Cs5CuSb2 in R-3m, (10-10) surface, 9.2 Å film by HSE06 (remark: doubtful: the gap is so narrow that the bands may be crossed or inverted) → calculated smallest direct gap 0.162 eV
HfV3Bi2 in Cmcm by PET-OMat-S (machine-learned potential) → energy of formation 0.08 eV/atom
NaRaIrH6(1 1 0) surface in F-43m, slab thickness = 11.2 Å by r2SCAN+rVV10+SOC → calculated smallest direct gap 3.149 eV
Ru3CoNiAl5 in P4mm, N_i^×, supercell size: 40 atoms by PBEsol → density of states within about 0.4 eV of the Fermi level 0.489 states/eV per atom
Mo6PtNi in P4/mmm, V_Ni^×, supercell size: 32 atoms by r2SCAN → density of states within about 0.4 eV of the Fermi level 0.867 states/eV per atom
Pb2Sn4S3Se3 in P-3m1, (10-10) surface, 3.6 Å film by LDA (remark: doubtful: it includes the strain energy of another functional's geometry) → surface energy 0.59 J/m2
Ta2AlC MAX phase in P63/mmc, N substituting for C, 1 in 8 by r2SCAN+rVV10 → density of states within about 0.4 eV of the Fermi level 0.307 states/eV per atom
RaFeTeO6 in P312, neutral Fe interstitial, 27-atom cell by r2SCAN → largest shift of a host atom 0.326 Å